Calculated properties

* MnB2O4 [P21/c, #14]: r²SCAN+U enthalpy of formation -2.5 eV atom⁻¹
* Ca3SbBO3 [P63/mmc, #194]: r²SCAN+rVV10 enthalpy of formation -2.6 eV atom⁻¹
* Al6Ge5 [R-3c]: r²SCAN+rVV10 enthalpy of formation 0.0 eV atom⁻¹
* Zn16Be16Te31S [Imm2, #44]: HSEsol enthalpy of formation -0.5 eV atom⁻¹